DFT results

DFT-PBEsol run on yttrium scandium indium nitride (YScIn2N4) [P4mm] finished: elastic stiffness coefficient c33 = 297.5 GPa, elastic stiffness coefficient c44 = 119.4 GPa, Hill-averaged Poisson ratio = 0.247, aggregate compressional wave velocity VP = 6.868 km s⁻¹, transverse elastic wave velocity in the polycrystal = 3.981 km s⁻¹, θD from elastic constants = 563.8 K